Computed values

hydroxylated m-HfO₂(-111) with 2.3 terminal OH, 2.3 bridging OH and 2.3 H₂O per nm², surface O atom (bonded to 2 Hf, and to Si of the adsorbate; 1.2 Å below the adsorbate-free surface's top heavy atom) beside reacted Si2Cl6 (split into Cl4Si2 (on O) and 2 × Cl (on Hf)), coverage 0.76 per nm²; HSE06 ΔSCF on r2SCAN+rVV10 geometries (remark: its lab check passed, but had no case like this; other products may be lower); core-level O 1s binding energy (from the vacuum level of the adsorbate-free surface, calibrated to one measured line): 535.87 eV; core-level O 1s binding-energy shift (relative to the substrate's own line): 1.14 eV
α-cristobalite SiO₂(101) slab with single (Q3) silanols at a coverage of 4.9 nm⁻², O atom (in C4H10GaO3; bonded to O and C) of the adsorbed product of the step O-GaEt2* + O3 → O-GaEt(OOOEt)* (earlier: GaEt3 binds at O-H and loses Et as C2H6), coverage 0.61 per nm²; PBEsol ΔSCF on r2SCAN+rVV10 geometries (remark: its lab check passed, but had no case like this; the product may have lower forms); core-level O 1s binding energy (from the vacuum level of the adsorbate-free surface, calibrated to one measured line): 538.73 eV; core-level O 1s binding-energy shift (relative to the substrate's own line): 0.79 eV